At the HSE06 on r²SCAN geometries level, SiGe (F-43m) with Mg on 6.25% of the Ge sites (1.5×10²¹ cm⁻³) (ordered alloy, periodic array of neutral dopants, at the undoped r2SCAN lattice, no spin-orbit coupling) (remark: not checked against measurements; its carriers are neither clearly free nor bound) shows a shift of the conduction band edge on doping (aligned at the host's cores) of 0.119 eV, a spectral weight kept by the conduction band edge of 94 % and a share of the conduction band edge on Mg of 1.0 %.
At the LAK on r²SCAN geometries level, bulk GaAs (F-43m) in which 1.56% of the arsenic sites are occupied by tin (impurity density 3.4×10²⁰ cm⁻³) (without spin-orbit coupling, periodic arrangement of neutral dopant atoms, undoped bulk r2SCAN cell dimensions) (remark: not checked against measurements; its carriers are neither clearly free nor bound) shows a shift of the conduction band edge on doping (aligned at the host's cores) of 0.031 eV, a spectral weight kept by the conduction band edge of 95 % and a share of the conduction band edge on Sn of 0.2 %.
According to LAK on r²SCAN geometries, 4H-SiC (P63mc) with In on 1.56% of the Si sites (7.6×10²⁰ cm⁻³) (periodic array of neutral dopants, site beside 4 C (hexagonal), at the undoped r2SCAN lattice, site symmetry 3m, no spin-orbit coupling) (remark: not checked against measurements; another form is close in energy, and other methods may prefer it; its carriers are neither clearly free nor bound) has a shift of the conduction band edge on doping (aligned at the host's cores) of 0.047 eV, a spectral weight kept by the conduction band edge of 98 %, a share of the conduction band edge on In of 0.9 % and a spin splitting of the conduction band edge (minority minus majority) of 0.002 eV.
At the LAK on r²SCAN geometries level, AlP (F-43m) with Cd on 3.12% of the Al sites (7.6×10²⁰ cm⁻³) (periodic array of neutral dopants, at the undoped r2SCAN lattice, no spin-orbit coupling) (remark: not checked against measurements; its carriers are neither clearly free nor bound) shows a shift of the conduction band edge on doping (aligned at the host's cores) of 0.056 eV, a spectral weight kept by the conduction band edge of 98 % and a share of the conduction band edge on Cd of 1.4 %.
At the LAK on r²SCAN geometries level, Ga-doped Zn2SnO4 (P4122), 12.5% Ga_Zn, 3.1×10²¹ cm⁻³ (dopants: neutral and periodic, site neighbors: 6 O, lattice: undoped r2SCAN, site symmetry: 2, SOC: off) (remark: not checked against measurements; another form is close in energy, and other methods may prefer it) shows a shift of the conduction band edge on doping (aligned at the host's cores) of -0.252 eV, a spectral weight kept by the conduction band edge of 98 % and a share of the conduction band edge on Ga of 5.4 %.
At the HSE06 on r²SCAN+rVV10 geometries level, HfS2 (P-3m1) with As on 2.08% of the S sites (6.2×10²⁰ cm⁻³) (bulk layered crystal, periodic array of neutral dopants, at the undoped r2SCAN+rVV10 lattice, no spin-orbit coupling) (remark: not checked against measurements) shows a shift of the conduction band edge on doping (aligned at the host's cores) of 0.016 eV, a spectral weight kept by the conduction band edge of 99 %, a share of the conduction band edge on As of 0.3 % and a spin splitting of the conduction band edge (minority minus majority) of 0.012 eV.
According to TASK on r²SCAN geometries, c-BN:Cd (F-43m) with Cd_B on 6.25% of B sites, 5.3×10²¹ cm⁻³ (without spin-orbit coupling, periodic arrangement of neutral dopant atoms, undoped bulk r2SCAN cell dimensions) (remark: not checked against measurements; its carriers are neither clearly free nor bound) has a shift of the conduction band edge on doping (aligned at the host's cores) of 0.361 eV, a spectral weight kept by the conduction band edge of 86 %, a share of the conduction band edge on Cd of 13 % and a spin splitting of the conduction band edge (minority minus majority) of 0.017 eV.
At the HSE06 on r²SCAN geometries level, Cd-substituted BAs (F-43m, B-site dopant fraction 6.25%, dopant concentration 2.3×10²¹ cm⁻³) (without spin-orbit coupling, periodic arrangement of neutral dopant atoms, undoped bulk r2SCAN cell dimensions) (remark: not checked against measurements; its carriers are neither clearly free nor bound) shows a shift of the conduction band edge on doping (aligned at the host's cores) of 0.160 eV, a spectral weight kept by the conduction band edge of 90 % and a share of the conduction band edge on Cd of 4.4 %.
According to LAK on r²SCAN+rVV10 geometries, 2H-WSe2 (space group P63/mmc) with Mn replacing 4.17% of the W atoms (6.7×10²⁰ cm⁻³) (bulk van der Waals crystal, ordered neutral dopants, lattice fixed at undoped-host r2SCAN+rVV10 values, mm2 (C2v) site, without spin-orbit coupling) (remark: not checked against measurements; another form is close in energy, and other methods may prefer it) has a shift of the conduction band edge on doping (aligned at the host's cores) of 0.048 eV, a spectral weight kept by the conduction band edge of 83 %, a share of the conduction band edge on Mn of 1.2 % and a spin splitting of the conduction band edge (minority minus majority) of -0.077 eV.